- CuMnWTe4 (P-42c): r²SCAN maximum magnetic moment on an individual atom 4.06 μB, μ_0M 0.00 T, FM stabilisation energy against the most favourable competing order -10 meV per magnetic atom
- PbLi2SiS4 (I-42m, tetragonal): r²SCAN r2SCAN high-frequency relative permittivity 6.48
- InZnSc2 (Fm-3m, cubic): r²SCAN heat of formation -0.46 eV atom⁻¹
- CoK2O3 (Cmcm, orthorhombic): r²SCAN calculated E_g 1.30 eV